Calculated properties

* monoclinic MgBa2O3(001) [C2/c]: r²SCAN surface energy 0.78 J/m2
* double perovskite IrZnLa2O6(011): r²SCAN surface energy 1.28 J/m2
* triclinic CdGe2O5(110) [P-1]: r²SCAN+rVV10 surface energy 0.94 J/m2
* orthorhombic Bi4La5Se(011) [Immm]: GGA-PBEsol surface energy 0.71 J/m2
* monoclinic BaZrAs2O8(001) [C2/m]: r²SCAN+rVV10 surface energy 0.81 J/m2
* monoclinic Sc6Se2S(10-4) [P21/c]: r²SCAN surface energy 0.97 J/m2
* orthorhombic FeBa2TlO5(130) [Cmc21]: r²SCAN+U surface energy 0.82 J/m2
* orthorhombic CoC4N2H4Cl2(010) [Cmmm]: r²SCAN surface energy 0.06 J/m2
* hexagonal V3Ta2Si(11-20) [P63/mmc]: r²SCAN surface energy 2.66 J/m2
* Cu2CdSnTe4 [I-42m], (112) surface: r²SCAN+rVV10 (remark: may be polar) surface energy 0.48 J/m2
* rhombohedral TlBS2(12-32) [R-3c]: r²SCAN+rVV10 surface energy 0.28 J/m2
* hexagonal BeLuGe(11-22) [P-6m2]: r²SCAN+rVV10 surface energy 1.83 J/m2